hexagonal CaCuSb(11-20) surface (space group P6<sub>3</sub>/mmc), slab: large by r2SCAN → adsorption energy of O by r2SCAN -0.44 eV
YTaRu2 (space group Fm-3m), (110) surface by r2SCAN → adsorption energy of O by r2SCAN -2.314 eV
Ce2Co15Ga2 (space group R-3m), (11-20) surface by r2SCAN → adsorption energy of O by r2SCAN -2.535 eV
pyrite-type palladium diantimonide(100) surface by r2SCAN → adsorption energy of O by r2SCAN 1.02 eV, adsorption energy of CO by r2SCAN -0.44 eV, adsorption energy of O less that of CO by r2SCAN 1.456 eV
rhombohedral La<sub>3</sub>Pt<sub>2</sub>(10-11) surface (space group R-3) by r2SCAN → adsorption energy of O by r2SCAN -3.38 eV, adsorption energy of CO by r2SCAN -2.81 eV, adsorption energy of O less that of CO by r2SCAN -0.567 eV
tetragonal Mo<sub>4</sub>Nb<sub>3</sub>W<sub>2</sub> (space group I4/mmm), slab: large by r2SCAN → adsorption energy of O by r2SCAN -2.28 eV
orthorhombic CGaNb<sub>3</sub>(130) surface (space group Cmcm) by r2SCAN → adsorption energy of O by r2SCAN -2.513 eV